With transition-state theory on optB88-vdW//r2SCAN+rVV10 (no better than guessing on published processes), we obtain for the initial uptake of tetrakis(dimethylamido)molybdenum with no inhibitor on adsorbate-free TiN(100) paired with non-crystalline SiO2 bearing 4.1 OH per square nanometre (10 Pa precursor partial pressure) (remark: r2SCAN+rVV10 missed its lab check on sticking probabilities; first steps on ideal surfaces, not a film's selectivity; one patch of a glass that a learned potential made; the slab has a lower form; this approach missed its lab check on selectivity; uptake on SiO2 may be too high; uptake on TiN(100) may be too high) a log10 of the uptake rate on TiN(100) over that on SiO2 (150 °C) of 0.0, a log10 of the uptake rate on TiN(100) over that on SiO2 (250 °C) of 0.0 and a log10 of the uptake rate on TiN(100) over that on SiO2 (350 °C) of 0.0.